Simulation summary

Compound & System & Method & Longest distance from In to its first shell of neighbours [Å] & Strain normal to the (001) plane [%] \\
\hline
brownmillerite Ba₂In₂O₅ & -1% isotropic strain within the (001) plane & r2SCAN meta-GGA & 2.290 & 0.844 \\